{"compound": "pristine Cu2O(111)", "system": "C atom (bonded to 3 H and C; one of 2 alike) of intact adsorbed Ru(EtCp)2, surface coverage 0.81 nm⁻²", "method": "r²SCAN ΔSCF on r²SCAN+rVV10 geometries", "remark": "not checked against measurements; another termination may be more stable; the surface is metastable, as it has a lower form", "core-level C 1s binding-energy shift (relative to C bonded to 3 H and C in gaseous Ru(EtCp)2) [eV]": -0.32, "initial-state part of the C 1s shift (relative to C bonded to 3 H and C in gaseous Ru(EtCp)2) [eV]": 1.05, "final-state (screening) part of the C 1s shift (relative to C bonded to 3 H and C in gaseous Ru(EtCp)2) [eV]": -1.37}
{"compound": "Sn_Ga near the a-HfO2/a-InGa3Zn2O8 interface", "system": "6.3 Å from interface 1 in a-InGa3Zn2O8, coordinated by 5 O", "method": "HSE", "remark": "one site in one model", "total spin magnetization in charge state +1 [μB]": 0.00, "nearest-neighbor distance of the Sn atom, to O, charge state +1 [Å]": 1.971, "intrinsic atomic orbital charge, Sn atom, q = +1 [e]": 1.77}
{"compound": "the reaction Cu(CF2C(O)CHC(CF3)O)(hfac)* → Cu(hfac)* + CF2C(O)CHC(CF3)O* on Al/Cu-terminated η2-CuAl(001) (axes b < c < a)", "system": "hfac: hexafluoroacetylacetonate", "method": "rev-vdW-DF2", "remark": "this method puts whole depositions too far uphill", "reaction energy relative to isolated adsorbed species, without coadsorbate interactions [eV]": -1.10}
{"compound": "(0001)-oriented AuSn surface", "space_group": "P63/mmc", "system": "NiAs-type, 16.8 Å thick, relaxed p(1×1) cell, d(cut) = 1.40 Å, Sn termination opposite Au termination, Au side, Au at 0.85 Å below the surface-most atom", "method": "r²SCAN", "remark": "the clean faces are a reconstruction, which may need heat to form", "out-of-plane displacement Δz from the bulk site (positive outward) [Å]": -1.41, "lateral displacement relative to the bulk-terminated position [Å]": 2.52, "q_Bader [e]": -0.72, "minimum Au-Sn distance [Å]": 2.657}
{"compound": "HfSiO4", "space_group": "I41/amd", "system": "antisite silicon on the hafnium sublattice complexed with oxygen-site nitrogen, ground-state structure at each charge state q", "method": "r²SCAN", "remark": "the supercell may bias an open shell's anisotropy; not checked against measurements", "lowest eigenvalue of the elastic dipole tensor in charge state 0 (positive for lattice expansion) [eV]": -22.2, "intermediate eigenvalue of the elastic dipole tensor in charge state 0 (positive for lattice expansion) [eV]": -17.2, "maximum eigenvalue of the elastic dipole tensor Pij for q = 0 (positive = expansive) [eV]": 2.3}
{"compound": "Pd substituted at the Zr position in non-crystalline Zr41Si11N48", "system": "averaged over the different sites", "method": "r²SCAN", "remark": "not checked against measurements; a learned potential made the glass; some hops differ from the host atom's; some hops don't start from their lowest state; sites were chosen for an easy hop of the host's atom", "dopant–vacancy pair binding energy, adjacent Zr vacancy, positive if attractive [eV]": -0.89}
{"compound": "alpha-quartz GeO2", "system": "germanium-site hafnium, charge 0, atom: Ge with 4 O at 1.73 to 1.76 Å, 3.3 Å from the defect", "method": "HSE06 ΔSCF on r²SCAN geometries", "remark": "such values missed their lab check", "EB(Ge 2p) − EB(Ge 2p, perfect crystal) [eV]": -0.20}
{"compound": "(110) surface of RuAl with 1.0 terrace Cl per nm²", "system": "etch step *RuCl + *Cl → RuCl2(g) (the Ru is an adatom, and takes Cl from the terrace), surface unit cell of 1.00 nm²", "method": "RPBE//r²SCAN+rVV10", "remark": "not checked against measurements; a higher saddle may lie on the way; a lower path may exist; its electronic state is in doubt; r2SCAN+rVV10's magnetism here may be an artefact", "activation energy [eV]": 0.87, "reverse barrier height referenced to the adsorbed products [eV]": 0.49}
{"compound": "Bi adatom on bare ZrN(100)", "method": "rev-vdW-DF2", "remark": "the same calculation in r2SCAN+rVV10 missed its lab check on metal adatoms; the program warned about an electronic state", "adatom adsorption energy E_ads (gas-phase atom as zero, negative if bound) [eV]": -3.047}
{"compound": "RhCl(PF3)2* → RhCl(PF3)* + PF3* on Rh(111) precovered with 15.9 Zn atoms/nm²", "system": "1.57 nm² surface supercell", "method": "r²SCAN+rVV10//rev-vdW-DF2", "remark": "the same calculation in rev-vdW-DF2 missed its lab check on clean surfaces' barriers; no saddle was found on the path; the slab's lower magnetic state isn't used", "highest energy on the proposed pathway, relative to the vapour-phase reactant [eV]": -1.39, "peak energy shift ΔE_peak vs. the clean surface (proposed path, gas-referenced energies) [eV]": 2.28}
{"compound": "cubic Sc2O3", "system": "scandium vacancy complexed with oxygen-site nitrogen, defect charge +4, C1 point symmetry", "method": "r²SCAN", "mean N–O distance (defect N to 2 O neighbours) [Å]": 1.238, "net integrated spin magnetization [μB]": 0}
{"compound": "dissociation of adsorbed IrF6 into adsorbed IrF5 and F on Al/Ir-terminated IrAl(110) with 7.8 preadsorbed H atoms per nm²", "system": "1.02 nm² surface supercell", "method": "optB88-vdW//rev-vdW-DF2", "remark": "the same calculation in rev-vdW-DF2 missed its lab check on clean surfaces' barriers; the layer rearranges into a higher form than its reference, and a lower one may exist; an adsorbed state may be short-lived", "barrier height from the adsorbed reactant to the transition state [eV]": 0.00}
{"compound": "4H-SiC", "space_group": "P63mc", "system": "hydrogen interstitial complexed with a silicon vacancy, at the k site of Si, total magnetic moment 1 μ_B for q = -2 and 0 μ_B for q = -3", "method": "HISS", "remark": "such values missed their lab check", "spectral width of the emission at T = 0 K (h⁺ capture, initial q = -3) [eV]": 0.44}
{"compound": "the gas-phase abstraction Ti(CH3CH(CH3)O)4 + H → Ti(CH3CH(CH2)O)(CH3CH(CH3)O)3 + H2", "method": "ωB97M-V//ωB97X-D3(BJ)", "remark": "this method missed its lab check on transition metals' reaction enthalpies", "ΔrH(298 K) [kJ mol⁻¹]": -1.6, "ΔG_rxn (100 °C, 1 bar) [kJ mol⁻¹]": -11.0, "ΔG_rxn (200 °C, 1 bar) [kJ mol⁻¹]": -13.9, "ΔG_rxn (300 °C, 1 bar) [kJ mol⁻¹]": -17.1, "ΔG_rxn (400 °C, 1 bar) [kJ mol⁻¹]": -20.3}
{"compound": "hydroxylated α-cristobalite SiO2(101) (single silanols, 4.9 OH/nm²)", "system": "reaction O-SiH2I* + N2O → O-SiHI(OH)* + N2 (oxidant's insertion; following O-H* + SiH2I2 → O-SiH2I* + HI; the grafted Si is bonded to one O of the surface), 1.63 nm² surface cell", "method": "r²SCAN+rVV10", "TS bond length of the new Si-O bond [Å]": 1.82, "TS bond length of the new H-O bond [Å]": 1.74, "saddle-point distance R(Si···H) of the bond broken in the reaction [Å]": 1.53, "saddle-point distance R(O···N) of the bond broken in the reaction [Å]": 1.51, "lower bound on the magnitude of the TS imaginary frequency [cm-1]": 853}
{"compound": "Si3N4 on the polar faces of Al0.25Ga0.75N", "system": "Al atom (bonded to 3 N at 1.83 to 1.85 Å; 2.1 Å from the defect's centre; 5.8 Å into the Al0.25Ga0.75N from the interface at the metal face (0001) of Al0.25Ga0.75N) at an N vacancy (charge +2; spin moment 1 μB; 5.8 Å into the Al0.25Ga0.75N from the interface at the N face (000-1) of Al0.25Ga0.75N) in a stack", "method": "HSE", "remark": "one small model of the interface", "ground-state IAO charge of Al [e]": 1.02}